When CsRbMnHgF6 (P4/nmm) is calculated with MACE-MPA-0+D3(BJ) (machine-learned potential) (remark: doubtful: it relaxed to a cell whose proportions differ from the given one's by over 8%), the volume is 20.4 Å³ per atom.